DFT-r2SCAN gives TaMoZn₄ (F4̄3m, cubic) (remark: metallic, and in good metals electrons carry most of the heat) an electronic thermal conductivity by Wiedemann Franz at 300 K of 23 W/(m K), a bulk over shear modulus of 1.62, a longitudinal sound speed of 5.54 km/s, a transverse sound speed of 3.22 km/s, a mean sound speed of 3.57 km/s, a Debye temperature of 441 K and a minimum lattice thermal conductivity of 1.1 W/(m K).

DFT-r2SCAN gives WNi3Zn2 (P4/mmm) (remark: metallic, and in good metals electrons carry most of the heat) an electronic thermal conductivity by Wiedemann Franz at 300 K of 61 W/(m K), a bulk over shear modulus of 2.15, a longitudinal sound speed of 5.35 km/s, a transverse sound speed of 2.87 km/s, a mean sound speed of 3.20 km/s, a Debye temperature of 416 K and a minimum lattice thermal conductivity of 1.2 W/(m K).

DFT-r2SCAN gives CrRh₂Se₄ (C2/m, monoclinic) (remark: metallic, and in good metals electrons carry most of the heat) an electronic thermal conductivity by Wiedemann Franz at 300 K (PBEsol) of 4.6 W/(m K), a bulk over shear modulus of 1.92, a longitudinal sound speed of 4.29 km/s, a transverse sound speed of 2.38 km/s, a mean sound speed of 2.65 km/s, a Debye temperature of 294 K and a minimum lattice thermal conductivity of 0.70 W/(m K).

DFT-r2SCAN gives TaMoSi (P-62m) (remark: metallic, and in good metals electrons carry most of the heat) an electronic thermal conductivity by Wiedemann Franz at 300 K of 13 W/(m K), a bulk over shear modulus of 1.86, a longitudinal sound speed of 6.15 km/s, a transverse sound speed of 3.45 km/s, a mean sound speed of 3.83 km/s, a Debye temperature of 461 K and a minimum lattice thermal conductivity of 1.2 W/(m K).

DFT-r2SCAN predicts that Ir3Zn (I4/mmm) (remark: metallic, and in good metals electrons carry most of the heat) has an electronic thermal conductivity by Wiedemann Franz at 300 K of 78 W/(m K), a bulk over shear modulus of 2.21, a longitudinal sound speed of 5.03 km/s, a transverse sound speed of 2.67 km/s, a mean sound speed of 2.98 km/s, a Debye temperature of 369 K and a minimum lattice thermal conductivity of 0.99 W/(m K).

DFT-r2SCAN predicts that ZrGe (Fm3̄m, cubic) (remark: metallic, and in good metals electrons carry most of the heat) has an electronic thermal conductivity by Wiedemann Franz at 300 K of 26 W/(m K), a bulk over shear modulus of 2.18, a longitudinal sound speed of 5.30 km/s, a transverse sound speed of 2.83 km/s, a mean sound speed of 3.16 km/s, a Debye temperature of 344 K and a minimum lattice thermal conductivity of 0.81 W/(m K).

DFT-r2SCAN predicts that SrPd2Ge2 (I4/mmm) (remark: metallic, and in good metals electrons carry most of the heat) has an electronic thermal conductivity by Wiedemann Franz at 300 K of 24 W/(m K), a bulk over shear modulus of 2.44, a longitudinal sound speed of 4.17 km/s, a transverse sound speed of 2.15 km/s, a mean sound speed of 2.41 km/s, a Debye temperature of 264 K and a minimum lattice thermal conductivity of 0.64 W/(m K).

DFT-r2SCAN gives AuSn₂ (R3̄m, rhombohedral) (remark: metallic, and in good metals electrons carry most of the heat) an electronic thermal conductivity by Wiedemann Franz at 300 K (PBEsol) of 47 W/(m K), a bulk over shear modulus of 5.37, a longitudinal sound speed of 3.05 km/s, a transverse sound speed of 1.18 km/s, a mean sound speed of 1.34 km/s, a Debye temperature of 136 K and a minimum lattice thermal conductivity of 0.35 W/(m K).

DFT-r2SCAN gives TaGa₂Al (I4/mmm, tetragonal) (remark: metallic, and in good metals electrons carry most of the heat) an electronic thermal conductivity by Wiedemann Franz at 300 K (PBEsol) of 24 W/(m K), a bulk over shear modulus of 1.40, a longitudinal sound speed of 5.44 km/s, a transverse sound speed of 3.30 km/s, a mean sound speed of 3.64 km/s, a Debye temperature of 435 K and a minimum lattice thermal conductivity of 1.1 W/(m K).

DFT-r2SCAN predicts that Zr₂TiIn (P4/mmm, tetragonal) (remark: metallic, and in good metals electrons carry most of the heat) has an electronic thermal conductivity by Wiedemann Franz at 300 K of 14 W/(m K), a bulk over shear modulus of 2.23, a longitudinal sound speed of 4.74 km/s, a transverse sound speed of 2.51 km/s, a mean sound speed of 2.80 km/s, a Debye temperature of 301 K and a minimum lattice thermal conductivity of 0.71 W/(m K).

DFT-r2SCAN gives TaNbW4Mo2 (P-4m2) (remark: metallic, and in good metals electrons carry most of the heat) an electronic thermal conductivity by Wiedemann Franz at 300 K of 130 W/(m K), a bulk over shear modulus of 2.25, a longitudinal sound speed of 5.36 km/s, a transverse sound speed of 2.83 km/s, a mean sound speed of 3.16 km/s, a Debye temperature of 372 K and a minimum lattice thermal conductivity of 0.96 W/(m K).

DFT-r2SCAN predicts that V₄C₃ (R3̄m, rhombohedral) (remark: metallic, and in good metals electrons carry most of the heat) has an electronic thermal conductivity by Wiedemann Franz at 300 K of 22 W/(m K), a bulk over shear modulus of 1.65, a longitudinal sound speed of 9.18 km/s, a transverse sound speed of 5.31 km/s, a mean sound speed of 5.90 km/s, a Debye temperature of 823 K and a minimum lattice thermal conductivity of 2.4 W/(m K).

DFT-r2SCAN predicts that YRhPt (Imma, orthorhombic) (remark: metallic, and in good metals electrons carry most of the heat) has an electronic thermal conductivity by Wiedemann Franz at 300 K of 20 W/(m K), a bulk over shear modulus of 2.44, a longitudinal sound speed of 4.77 km/s, a transverse sound speed of 2.45 km/s, a mean sound speed of 2.75 km/s, a Debye temperature of 312 K and a minimum lattice thermal conductivity of 0.78 W/(m K).

DFT-r2SCAN gives BaCaCu₂Si₂ (P3̄m1, trigonal) (remark: metallic, and in good metals electrons carry most of the heat) an electronic thermal conductivity by Wiedemann Franz at 300 K of 33 W/(m K), a bulk over shear modulus of 2.08, a longitudinal sound speed of 4.77 km/s, a transverse sound speed of 2.58 km/s, a mean sound speed of 2.88 km/s, a Debye temperature of 304 K and a minimum lattice thermal conductivity of 0.69 W/(m K).

DFT-r2SCAN predicts that Ir7Cu (Fm-3m) (remark: metallic, and in good metals electrons carry most of the heat) has an electronic thermal conductivity by Wiedemann Franz at 300 K of 53 W/(m K), a bulk over shear modulus of 1.96, a longitudinal sound speed of 5.27 km/s, a transverse sound speed of 2.90 km/s, a mean sound speed of 3.23 km/s, a Debye temperature of 400 K and a minimum lattice thermal conductivity of 1.1 W/(m K).

DFT-r2SCAN predicts that HfTa2NbC4 (P2/m) (remark: metallic, and in good metals electrons carry most of the heat) has an electronic thermal conductivity by Wiedemann Franz at 300 K of 29 W/(m K), a bulk over shear modulus of 1.39, a longitudinal sound speed of 6.99 km/s, a transverse sound speed of 4.23 km/s, a mean sound speed of 4.68 km/s, a Debye temperature of 618 K and a minimum lattice thermal conductivity of 1.7 W/(m K).